| Crystal | Space group | Case | Theory | Remark | Result |
|---|---|---|---|---|---|
| rhombohedral intermetallic La3Pd2Ag | R-3c | La_Ag×, 24-atom host supercell, chemical potentials taken from the elemental phases | r2SCAN+D3(BJ)-ATM | - | formation energy 0.95 eV |
| monoclinic In2GaAl3P6 (indium gallium aluminum phosphide) | C2 | - | DFT-r2SCAN | - | lattice constant a 5.605 Å; cell parameter along the b axis 16.89 Å; c 5.606 Å |
| cubic intermetallic V6AlSn | Pm-3 | In_Al, site fraction 1/4 | DFT-HSE06 | - | substitutional energy 0.43 eV |
| monoclinic AgInZrTe3 (silver indium zirconium telluride) | P21/m | (010) surface plane, 8.2 Å thick | DFT-HSE06 | - | E_vac − E_VBM 5.25 eV |
| hexagonal intermetallic CaCu2Al | P63/mmc | (10-10) surface plane, 7.3 Å thick | N12 | - | work function φ 2.84 eV |
| monoclinic FePdSb4 (iron palladium antimonide) | P21/c | - | PET-OMat-S (machine-learned potential) | without LO-TO splitting | highest-frequency Γ mode without LO–TO splitting 266 cm⁻¹ |
| ilmenite-type ZnSnO3 | - | vanadium-on-Zn substitution, doped with 25% vanadium | DD-RSH-CAM | - | M_tot per cell 3 μ_B; highest spin magnetic moment among all atomic sites 2.707 μ_B |
| tetragonal In4GaP3Sb2 | I-4m2 | V_Sb×, 30-atom host supercell, chemical potentials taken from the elemental phases | r2SCAN+D3(BJ) | doubtful: it includes the strain energy of another functional's geometry | formation energy 1.98 eV |
| Co7Pd3 | P-6m2 | - | BEEF-vdW | - | M_tot per cell 38.95 μ_B; highest spin magnetic moment among all atomic sites 1.908 μ_B |
| monoclinic Ir2BiAsS2 | P21 | - | DFT-r2SCAN | - | effective mass of electrons 0.64 m_0 |
| monoclinic LuBiO4 (lutetium bismuth oxide) | P2/c | - | DFT-r2SCAN | - | lattice constant a 5.183 Å; cell parameter along the b axis 5.412 Å; c 5.405 Å; mass density 9.820 g/cm^3; mean nearest-neighbor separation 2.085 Å; lattice parameter β (conventional cell) 92.12 degrees |
| tetragonal intermetallic Cr5Al | P4/mmm | (101) surface plane, 10.9 Å thick | DFT-r2SCAN | doubtful | work function φ 3.85 eV |
| trigonal ZrSn3S8 (zirconium tin sulfide) | P3m1 | P_S (site 4 of 8), site fraction 1/24 | r2SCAN+D3(BJ) | - | lattice constant a 3.679 Å; c 23.55 Å; avg. dopant–NN distance (3 neighbors) 2.568 Å; change in average atomic volume -0.035 % |
| L21 ZrCo2Al | - | - | DFT-r2SCAN | - | density of states within about 0.4 eV of the Fermi energy 0.426 states/eV per atom; spin polarization near EF 59.37 %; highest spin magnetic moment among all atomic sites 0.798 μ_B |
| monoclinic Hf10PtSb5 (hafnium platinum antimonide) | C2 | V_Hf× (15-fold site), 32-atom host supercell, chemical potentials taken from the elemental phases | r2SCAN+SOC | doubtful: it includes the strain energy of another functional's geometry | formation energy 1.90 eV |
| tetragonal HfTi3C2N2 | P4mm | Mn_Ti (site 1 of 3), site fraction 1/12 | DFT-r2SCAN | - | substitutional energy 2.95 eV |